Simulation summary

GAM gives Pd5Ni (#155) a magnetization M of 0.43 μB/atom.
DFT-r2SCAN gives a neutral Au vacancy in V2NiAu (P4/mmm) (32-atom cell) an average outward relaxation of the first-neighbor shell around the defect of -0.078 Å and a largest displacement magnitude among host-lattice atoms of 0.104 Å.